{"formula": "CoSb6Te2", "sg": "P-62m, no. 189", "case": "on the lattice of CoAs6Te2", "xc": "GGA-PBEsol", "remark": "doubtful", "D(EF) [states/eV per atom]": 0.734}